Computed values

Crystal  Functional  Remark  Result
TiN(100) on KO(010)  r²SCAN+rVV10  -  shortest nearest-neighbour distance across the interface 2.23 angstrom; interfacial dipole shift 2.54 eV
tetragonal MoO2(100) on YIr2(110)  r²SCAN+rVV10  -  ideal work of separation 2.60 J m-2; shortest nearest-neighbour distance across the interface 2.13 angstrom; ΔΦ (MoO2 relative to YIr2) 2.68 eV
perovskite calcium hafnate  hybrid DFT (HSE06)  -  calculated band-gap energy 6.2 eV
P63/mmc AuSn(10-10) on P-3m1 La2O2S(0001)  r²SCAN+rVV10  -  shortest nearest-neighbour distance across the interface 2.13 angstrom; interfacial dipole shift 1.08 eV
RbSmO2(0001)/MgCl2(0001) heterointerface  r²SCAN+rVV10 with HSE06 band edges  4f levels left out  valence band offset of RbSmO2 with respect to MgCl2 6.25 eV; conduction band offset of RbSmO2 with respect to MgCl2 4.13 eV
CsBr(110)/CaIn2P2(0001) heterointerface  r²SCAN+rVV10 with HSE06 band edges  -  valence band offset of CsBr with respect to CaIn2P2 -3.95 eV; conduction band offset of CsBr with respect to CaIn2P2 0.471 eV
Nb5N6(10-12) on WC(11-20)  r²SCAN+rVV10  -  ideal work of separation 3.24 J m-2; shortest nearest-neighbour distance across the interface 2.04 angstrom; ΔΦ (Nb5N6 relative to WC) -1.32 eV
film of TaMoN(001) on MgGeP2(110)  r²SCAN+rVV10 with HSE06 band edges  this method failed a lab check: a barrier's change between two metals on one substrate  Schottky barrier height for electrons 1.48 eV; Schottky barrier height for holes 0.610 eV